We ran r2SCAN+rVV10 on tricarbonyl(trimethylenemethane)ruthenium adsorbed on a full inhibitor layer of 3-hexyne (bound by hexyne + H* → C6H11*; 2.8 per nm²), less one molecule per cell, on OH-covered Cu2O(100) (5.6 bridging OH per nm²), a model for native Cu oxide (A = 1.43 nm² per cell) and found that its nearest-neighbour distance from the molecule's H to surface Cu is 2.59 angstrom, its h(Ru) of the precursor above the uppermost heavy atom of the unperturbed layer is -0.5 angstrom and its Q_Bader(adsorbate) is -0.04 e.

We ran r2SCAN+rVV10 on tetrakis(ethylmethylamido)hafnium adsorbed on a full inhibitor layer of 3-hexyne (bound by hexyne → C6H9* + ½ H2; 2.7 per nm²), less one molecule per cell, on bare Cu(111) surface (A = 1.48 nm² per cell) and found that its nearest-neighbour distance from the molecule's H to surface Cu is 2.54 angstrom, its h(Hf) of the precursor above the uppermost heavy atom of the unperturbed layer is 2.8 angstrom and its Q_Bader(adsorbate) is -0.01 e.